HgZn2S3 (space group R3m, #160), (11-20) facet, d_slab = 7.8 Å by WC => ionization potential 6.03 eV
Zn2WO4 (space group C2/c, #15), (001) facet, d_slab = 6.5 Å by WC (remark: doubtful: the cells may differ in a second way, such as a distortion that only some of them made, so their differences needn't come from the stated change) => ionization potential 4.81 eV
Rb2TlBr3 (space group Immm, #71), (001) facet, d_slab = 7.2 Å by TASK => ionization potential 5.09 eV
Pt2AgTe3 (space group P-3m1, #164), (0001) facet, d_slab = 10.3 Å by hybrid DFT (HSE06) => ionization potential 4.94 eV
SrPtH4 (space group Immm, #71), (001) facet, d_slab = 10.5 Å by WC => ionization potential 6.00 eV
HfGeO4 (space group P21212, #18), (001) facet, d_slab = 11.0 Å by hybrid DFT (HSE06) => ionization potential 5.19 eV
K2CuCoH6 (space group P-3m1, #164), (11-20) facet, d_slab = 5.6 Å by DFT (PBEsol) => ionization potential 2.77 eV
RbAuBr4 (space group P21/c), (001) surface, 17.5 Å film by DFT (PBEsol) => ionization potential 6.64 eV
SrPb2Te3 (space group P-3m1, #164), (11-20) facet, d_slab = 11.5 Å by hybrid DFT (HSE06) => ionization potential 4.68 eV
ordered W0.75Mo0.25S1.75Se0.25 (space group Pm, #6), two-dimensional (2D) nanosheet, layer count 2 by r²SCAN+rVV10 (remark: doubtful) => ionization potential 5.25 eV
ordered PtSe1.5Te0.5 (space group P21/m, #11), two-dimensional (2D) nanosheet, 1 ML by HSE06+D3(BJ) (remark: doubtful: this k-mesh is coarse for a metal) => ionization potential 5.57 eV
ordered Cd0.6Hg0.4Se (space group R3m, #160), (11-20) facet, d_slab = 8.6 Å by DFT (r2SCAN) => ionization potential 5.79 eV
NbS2Br2, two-dimensional (2D) nanosheet by hybrid DFT (HSE06) => ionization potential 6.30 eV
Ba2Fe2OSe2F2 (space group I4/mmm, #139), (100) facet, d_slab = 4.1 Å by DFT (PBEsol) => ionization potential 4.23 eV
Li2SnF6 (space group P42/mnm), (001) surface, 9.2 Å film by DFT (PBEsol) => ionization potential 8.70 eV
thortveitite-type Sc2Ge2O7 (space group C2/m), (110) surface, 10.3 Å film by hybrid DFT (HSE06) => ionization potential 8.47 eV